DFT results

Crystal; Space group; System; Functional; Theoretical VBM–CBM gap [eV]; measured
MgZrRhZn; F-43m; -; LDA; 0.00; -
Li₂MgGeS₂Se₂; #5; -; MS-PBEl; 2.59; -
geikielite (magnesium titanium trioxide); #148; (112̄0)-plane biaxial strain: +1%; HISS; 6.02; unstrained MgTiO3 (geikielite, R-3): band gap 3.7 eV
Ba₆InGaO₁₀; #121; (001)-plane biaxial strain: -1.5%; HSE06; 0.00; -
Cr₂MoVN₄; #156; (0001)-plane biaxial strain: +1.6%; PBEsol+DMFT; 0.00; -
GdCuO₂; #194; -; BLYP+U; 3.24; -
YAgCuIn; F-43m; on the lattice of ScAgCuIn; HSE06; 0.00; -
SbSeCl; #11; at the lattice parameters of AsSeCl; HSE06+D3(BJ); 1.38; -
TaGe; I41md; on the lattice of TaP; HSE06; 0.00; -
MgInCl3; Pm-3m; -; HISS; 4.61; -
SrAgBi; #36; -; HSE03+SOC; 0.00; -
Zn (zinc metal); #166; -; HSE06; 0.00; Zn (P63/mmc): band gap 0 eV (a metal, no gap)
ZnMoN2; P63/mmc; -; HSE06; 0.90; -
MgIn₂GeN₄; #82; -; DD-r2SCANH; 2.16; -
Sr2ZnTe2F2; P-4m2; +1.2% biaxial strain in the (100) plane; HSE06; 2.50; -
PNO; #9; (001)-plane biaxial strain: +2%; vdW-DF3-opt2; 5.04; -